Calculated properties

Q: What does r2SCAN+D4 give for molybdenum selenide (MoSe3) in Amm2, orthorhombic?
A: The calculated density is 5.25 g/cc and the E_hull (compound itself excluded from the hull) is 421 meV atom⁻¹.

Task: estimate the HSE06 result for barium gold nitride (Ba2AuN) in R-3m, rhombohedral.
Answer: calculated bandgap energy 1.08 eV